Computed values

Within RPA, on RPBE's structures, the (001) surface plane of AlTi2Ge3 in Amm2, orthorhombic (sites: 1) is found to have an adsorption energy ΔE_ads of C at the random-phase approximation (RPA) level of 1.78 eV, a RPA adsorption energy of CO of -0.90 eV and an adsorption energy difference (C minus CO) in the random phase approximation of 2.68 eV.
Within DFT-r2SCAN, the (010) surface plane of CrB-type AlZr in Cmcm, orthorhombic is found to have a surface energy σ of 1.91 J/m2.
Within DFT-r2SCAN, the (10-11) surface plane of Mn6HoGe6 in P6/mmm, hexagonal is found to have a vacuum work function of 4.50 eV.
BiPt2Sc5 in I4/mcm, tetragonal was studied in DFT-r2SCAN, where its incompressibility equals 78 GPa.
Ba2C in C2/m was studied in DFT-r2SCAN, where its formation energy per atom equals 0.47 eV atom⁻¹.
Within r2SCAN+rVV10, the (11-1) surface plane of C3AsN3F8 in C2/c, monoclinic is found to have a surface energy σ of 0.11 J/m2.
Al2Cu4Ce in I4/mmm, tetragonal was studied in DFT-r2SCAN, where its transport spin polarisation P_t (negative for minority spin) equals 0.00 %, its min. plasma freq. over all directions equals 2.93 eV, its ħω_p (largest principal component) equals 3.07 eV, its resistivity scaling figure of merit ρ_0 × λ equals 21.1 10⁻¹⁶ Ω m², its ρ_0λ along the optimal transport axis equals 19.4 10⁻¹⁶ Ω m² and its ρλ along the worst axis equals 22.1 10⁻¹⁶ Ω m².
SnAg2K2Se4 in P2/c, monoclinic was studied in DFT-r2SCAN, where its magnetic moment per atom equals 0.00 Bohr magnetons per atom.
Within DD-r2SCANH with spin-orbit coupling, SnZnTl2S4 in I-42m, tetragonal is found to have a calculated E_g of 1.52 eV.
CuV12Ge3 in Pmmm, orthorhombic was studied in DFT-PBEsol, where its incompressibility equals 199 GPa.
NaV3O8 in P21/m was studied in DD-r2SCANH, where its offset of the lowest direct gap above the band gap computed with DD-r²SCANH equals 0.17 eV.
The (100) surface plane of spinel cobalt orthotitanate in Fd-3m, cubic was studied in RPBE, where its H adsorption energy (RPBE) equals 0.61 eV, its ΔE_OOH* (RPBE) equals 3.811 eV and its difference in adsorption energy (H minus OOH) calculated with the RPBE functional equals -3.20 eV.
HgAg2GeSeS3 in Cm, monoclinic was studied in HSEsol, where its formation energy per atom equals -0.30 eV atom⁻¹.
The dilute limit of F doping in VTiC2 in R-3m, rhombohedral was studied in DFT-r2SCAN, where its E_sol(F_C) equals -3.64 eV, its enthalpy of solution of F substituting for C at the solubility limit equals 0.58 eV and its misfit volume of substitutional fluorine on the carbon sublattice equals 5.0 Å³.
NbSe5 in Cmcm, orthorhombic was studied in r2SCAN+rVV10, where its formation energy per atom equals -0.48 eV atom⁻¹.
In4As3P in Pmm2, orthorhombic was studied in HSE06 with spin-orbit coupling, where its E_g (HSE06+SOC) equals 0.54 eV, its energy separation between the VBM and the split-off band in HSE06 equals 0.330 eV, its spin splitting at the top of the valence band with the HSE06 hybrid functional equals 0.000 meV, its VBM k-linear spin-splitting strength (HSE06+SOC) equals 0.01 eV Å, its Rashba contribution to the spin texture at the valence band edge (HSE06) equals 0.00 % and its HSE06 spin-splitting energy ΔE at the CBM equals 0.000 meV.
The (311) surface plane of MgCu2-type W2Zr was studied in DFT-r2SCAN, where its surface energy σ equals 3.11 J/m2.
Hg5Br2 in C2/m, monoclinic was studied in DFT-HSE06, where its calculated E_g equals 0.00 eV.
Within DFT-r2SCAN, M'-type terbium tantalate is found to have an atomic volume of 12.3 Å3/atom.
Within the study of adsorption in HSE06 (starting from r2SCAN's structures), the (100) surface plane of Ti3PbO7 in P2_1/m, monoclinic is found to have a ΔE_ads(CO) at the HSE06 level of -0.22 eV.
Within r2SCAN+U, the (10-14) surface plane of MgCrTiP3O12 in R3c, rhombohedral is found to have a surface energy σ of 0.79 J/m2.
Within r2SCANh, RuTaSb in F-43m, cubic is found to have a magnetic moment per atom of 0.00 Bohr magnetons per atom.
The (100) surface plane of Bi4Te5S in C2/m, monoclinic was studied in r2SCAN+rVV10, where its surface energy σ equals 0.15 J/m2.
Within DFT-r2SCAN, Fe4CaKP4 in P4/mmm, tetragonal is found to have a largest local moment of 2.17 μB, a saturation magnetisation μ_0M_s of 0.00 T, a spin polarization ratio at the Fermi energy (absolute value) of 0.00 % and a FM stabilisation energy against the most favourable competing order of -92 meV per magnetic atom.
WSc3O7 in C222_1, orthorhombic was studied in DFT-r2SCAN, where its crystallographic density D_x equals 5.71 g/cc, its E_hull (compound itself excluded from the hull) equals 106 meV atom⁻¹ and its energy of cohesion equals 6.89 eV atom⁻¹.
Within r2SCAN+U, V10Ca3O25 in P1, triclinic (remark: the magnetic order is undecided) is found to have a largest local moment of 0.69 μB, a saturation magnetisation μ_0M_s of 0.15 T and a FM stabilisation energy against the most favourable competing order of 0.0 meV per magnetic atom.
silicon disulfide in P2_1/c, monoclinic was studied in r2SCAN+rVV10, where its crystallographic density D_x equals 2.23 g/cc, its E_hull (compound itself excluded from the hull) equals -460 meV atom⁻¹ and its energy of cohesion equals 4.41 eV atom⁻¹. Experiment gives SiS2 (Ibam) a cohesive energy of 4.21 eV per atom (heats of formation). Experiment gives SiS2 (orthorhombic, Ibam) a density of 2.02 g/cm³.
Within HSE06 with spin-orbit coupling, Al2Ca3P4 in C2/c, monoclinic is found to have a calculated E_g of 1.90 eV.
Within DFT-r2SCAN, the (001) surface plane of HfGeSe in P4/nmm, tetragonal is found to have a F adsorption energy (r2SCAN) of -0.981 eV.
Sr3Mn2O6 in I4/mmm was studied in DFT-r2SCAN, where its incompressibility equals 129 GPa.
Ga4CdAs4S in R3m, rhombohedral was studied in DFT-r2SCAN, where its crystallographic density D_x equals 5.16 g/cc, its E_hull (compound itself excluded from the hull) equals 8 meV atom⁻¹ and its energy of cohesion equals 3.19 eV atom⁻¹.
Within DFT-r2SCAN, the (001) surface plane of Al4RhDy2Si2 in I4/mmm, tetragonal is found to have a surface energy σ of 1.10 J/m2.